HSE06 run on Zn₂Co₃Ge₂ (space group R3̄m, no. 166) (remark: doubtful: it includes the strain energy of another functional's geometry) finished: E_f = 0.1 eV/atom
r2SCAN run on Ga₂In₂STe₅ (space group Cm, no. 8) finished: lattice parameter along the a axis = 14.13 Å, b lattice parameter = 4.204 Å, c-axis lattice parameter = 12.26 Å
LDA run on AgIn4 (space group I4/mmm), (110) surface, 7.0 Å film (remark: doubtful) finished: density of states within about 0.2 eV of the Fermi energy = 0.463 states/eV per atom
r2SCAN run on TiMnPd6Zn8 (space group I4/mmm) (remark: doubtful) finished: E_f = -0.5 eV/atom